Calculated properties

ordered Ge0.1Si0.9 (Cm), +1% uniaxial strain along [010] by HSE06@PBE → calculated min. direct gap 1.535 eV
ScCuSTe (Pmm2), -1% uniaxial strain along [001] by HSE (remark: doubtful: the gap is so narrow that the bands may be crossed or inverted) → calculated min. direct gap 0.432 eV
PAsO4 (Pnma), -0.8% biaxial strain in the (001) plane by r²SCAN+rVV10 → calculated min. direct gap 5.499 eV
ordered Ba0.5Sr0.5TeO3 (Pm), +3% biaxial strain in the (001) plane, other dimensions held by GGA-PBE → calculated min. direct gap 2.491 eV